## Ge3Sb2Se2STe3 in Cm
LDA results
remark: doubtful: it includes the strain energy of another functional's geometry
alloy formation enthalpy from the Cm parent compounds Ge3Sb2Se3Te3 and Ge3Sb2S3Te3: 8.393 meV/atom